Simulation summary

- AlBiSe2 [C2/c]: MACE-MPA-0 (machine-learned potential) volume 26 Å³/atom
- Pb2HgZnS4 [P3m1], on the lattice of Cd2HgZnS4: DFT (PBEsol) (remark: without LO-TO splitting) highest phonon wavenumber at q = 0 (without LO–TO splitting) 358 cm⁻¹
- H6Li2MgZn [R3], P = 12 GPa: PET-OMat-S (machine-learned potential) volume 7 Å³/atom
- HfPtSSe3 [P3m1]: r2SCAN+D3(BJ) softest optical mode frequency at q = 0 (negative if unstable) 22.75 cm⁻¹
- AlAsIn5P5 [P3m1]: hybrid DFT (HSE06) calculated Eg 1.3 eV
- As3Ga5N2 [Imm2]: rev-vdW-DF2 (remark: doubtful: it includes the strain energy of another functional's geometry) formation energy from the elements -0.2 eV per atom
- Na3BiSb2Te6 [C2/m]: DFT (PBEsol) (remark: doubtful: it relaxed to a cell whose proportions differ from the given one's by over 8%) vL (polycrystal) 3.069 km s⁻¹, polycrystalline transverse sound velocity 1.742 km s⁻¹, Debye temperature ΘD from the average sound velocity 183.0 K
- TiTaCo2Ge2 [P4mm]: DFT (PBEsol) density of states within about 0.2 eV of the Fermi energy 0.549 states/eV per atom, Voigt–Reuss–Hill shear modulus 97.03 GPa, Young's modulus E in the Hill approximation 250.2 GPa, elastic stiffness constant C11 289.4 GPa, elastic stiffness constant C12 154.9 GPa, elastic stiffness constant C13 127.7 GPa
- AuBrO2Sr2 [R-3m], constrained to the Sr2AgO2Br lattice: DFT (r2SCAN) softest optical mode frequency at q = 0 (negative if unstable) 50.54 cm⁻¹, orientationally averaged electronic relative permittivity εr,∞ 3.674, directionally averaged long-wavelength refractive index 1.917, birefringence Δn (ne − no) -0.002
- Be3CdTe4 [Cm]: DFT (PBEsol) vL (polycrystal) 4.103 km s⁻¹, polycrystalline transverse sound velocity 2.283 km s⁻¹, Debye temperature ΘD from the average sound velocity 259.1 K
- Ag2HgS2Se2Sn [Fmm2], -1.2% (001) biaxial strain: hybrid DFT (HSE06) volume 26 Å³/atom
- Al2Se2SrTe2 [Pnc2]: DFT (LDA) (remark: doubtful: it includes the strain energy of another functional's geometry) formation energy from the elements -1.0 eV per atom
- Rh2Ru [Immm]: DFT (PBEsol) bulk modulus K 314 GPa
- YZrPtPd [F-43m]: DFT (PBEsol) density of states within about 0.2 eV of the Fermi energy 0.799 states/eV per atom, mean Fermi velocity ⟨vF⟩ 4.426 10⁵ m/s
- TiCuGe [P-62m], on the lattice of TiPdGe: DFT (PBEsol) density of states within about 0.2 eV of the Fermi energy 0.969 states/eV per atom
- CoMo3Rh2 [P-6m2], P = 8 GPa: DFT (PBEsol) magnetization M 0.1 μ_B/atom